Within WC, GaAl4N5 (Imm2) (remark: doubtful) is found to have an electron band mass of 0.37 m_0.